First-principles data

Task: estimate the DFT (PBEsol) result for a Pt atom occupying a Be lattice site in zinc-blende BeSe (1 out of 27) (remark: doubtful).
Answer: substitution energy E_sub 3.3 eV

Q: What does PBEsol+DMFT give for trigonal HfRhP [P31m, #157]?
A: The long-time d-shell moment in the paramagnet (maximum over sites) is 0.063 μ_B and the instantaneous d-shell moment (maximum over sites) is 1.195 μ_B.